When RbHfF5 (Cmce) is calculated with r²SCAN, the net moment is 0.0 μB/atom.

When KSb2Se4 (P-1) is calculated with r²SCAN+rVV10, the net moment is 0.0 μB/atom.

When Ho4Ir3 (R-3m) is calculated with r²SCAN+D4 (remark: 4f moments left out), the net moment is 0.0 μB/atom.

When Bi2TeSe2 (Pnma) is calculated with r²SCAN+rVV10, the net moment is 0.0 μB/atom.

We ran r²SCAN on Lu2(CN2)3 (R-3c) and found that its net moment is 0.0 μB/atom.

When orthorhombic MoB is calculated with optB86b-vdW, the net moment is 0.0 μB/atom.

We ran HSE06+D3 on PbCu2SiS4 (P3221) and found that its net moment is 0.0 μB/atom.

When pyrochlore Gd2Sn2O7 is calculated with r²SCAN, the net moment is 0.0 μB/atom.

When Li6TlSn3 (P21/m) is calculated with r²SCAN, the net moment is 0.0 μB/atom.

We ran r²SCAN on La4HfN5 (C2/m) and found that its net moment is 0.0 μB/atom.

We ran r²SCAN+rVV10 on BiSbSeBr (R-3m) and found that its net moment is 0.0 μB/atom.

When pseudocubic Si3P4 (P-43m) is calculated with r²SCAN, the net moment is 0.0 μB/atom.

We ran r²SCAN on CsNbSBr4 (C2) and found that its net moment is 0.0 μB/atom.

When CaZn4Se5 (P3m1) is calculated with HSE, the net moment is 0.0 μB/atom.

When Ba2LaRh (P4/nmm) is calculated with r²SCAN+rVV10 (remark: the magnetic order is undecided), the net moment is 0.0 μB/atom.

When ZnAuGaS3 (P1) is calculated with r²SCAN+rVV10, the net moment is 0.0 μB/atom.